DFT results

When Na2Li7Sb3 (space group P-3m1) is calculated with the study of doping limits (r2SCAN, against HSE06's band edges), the n-type doping limit below the conduction-band bottom is 0.25 eV.
When Ga10Si2O19 (space group Cmc2_1) is calculated with hybrid DFT (HSE06), the theoretical band gap is 4.2 eV.